Simulation summary

* polar orthorhombic HfO₂ (space group 29) with cation-site Gd at 6.25% and compensating O vacancies on 1.56% of the O sublattice, (111) film at +3% biaxial strain, one quasi-random Hf30Gd2O63 cell, single domain, axis 1 the long one and 3 along the polarization as counted from fluorite: r2SCAN (remark: not checked against measurements; functionals disagree widely) piezoelectric tensor element e33 -3.13 C/m2
* H₃O⁺-assisted cleavage of the Si–N bond of Si(NHSiH₃)₂(OH)-NHSiH₃ (a Si3N4 model cluster) by H₃PO₄ in water, 3 further explicit waters, etchant at 1 mol/L, its parts already together, associative path: ωB97M-V/C-PCM//B3LYP-D4 (remark: this method missed its lab check) relative Gibbs energy of TS3 (Si-N scission, 25 °C, separated reactants = 0) 0.6 kJ/mol, ΔG of the product complex vs. separated reactants (25 °C) -39.3 kJ/mol
* wurtzite AlN with Mg on 16.7% of the cation sites and Si on 16.7% of the cation sites, (0001) film at -3% biaxial strain, one quasi-random Al32Mg8Si8N48 cell, single domain: PBEsol (remark: not checked against measurements) piezoelectric tensor element e33 0.98 C/m2, piezoelectric tensor element e31 -0.79 C/m2, piezoelectric tensor element e15 -0.57 C/m2, e31,f -1.06 C/m2
* LiRh₃ in Imm2, r2SCAN structure, axes a < c < b: r2SCAN + SOC Sharvin conductance per unit area through the (111) plane 1.29 ×10¹⁵ S/m²